Simulation summary

Formula & Case & Functional & Remark & Energy of the segregated solute minus that of the solute on a substitutional site in bulk Mo [eV] \\
\hline
Mg at the Σ19 (116)[1-10] symmetric tilt grain boundary in bcc Mo & substituting for Mo 1.6 Å from the boundary plane, one solute atom per 0.61 nm² & r2SCAN & this method missed its lab check & -0.87 \\